S on O's site next to a vacancy of O in β-Ga2O3 in C2/m (charge +1, spin 1/2, on the O site with 3 Ga at a mean 1.91 Å and the O site with 3 Ga at a mean 1.91 Å, about C1 symmetry, nucleus: Ga with 3 O at 1.85 to 1.89 Å, with the most spin) was studied in PBEsol on HSE06 geometries (remark: this charge is never the stable one), where its nuclear quadrupole coupling constant (NQCC) of gallium-69 equals 19.9 MHz and its atomic spin population (Voronoi partitioning) equals 0.333 electrons.